Simulation summary

| compound | space group | theory | result |
|---|---|---|---|
| intermetallic Y3Rh4Zn | R-3m, #166 | r2SCAN | mean Bader basin volume (Y) 13.8 Å³; mean Bader basin volume (Rh) 22.4 Å³; mean Bader basin volume (Zn) 14.4 Å³ |
| Li2Te2O5 | P21/c | r2SCAN+rVV10 | mean Bader basin volume (Li) 3.1 Å³; mean Bader basin volume (Te) 18.8 Å³; mean Bader basin volume (O) 15.5 Å³ |
| rubidium copper molybdenum chloride (RbCuMoCl6) | C2, #5 | r2SCAN+U+rVV10 | mean Bader basin volume (Rb) 28.4 Å³; mean Bader basin volume (Cu) 10.6 Å³; mean Bader basin volume (Mo) 14.0 Å³; mean Bader basin volume (Cl) 29.9 Å³ |
| magnesium silver antimonide (MgAg14Sb) | Amm2, #38 | r2SCAN | mean Bader basin volume (Mg) 6.2 Å³; mean Bader basin volume (Ag) 18.3 Å³; mean Bader basin volume (Sb) 24.3 Å³ |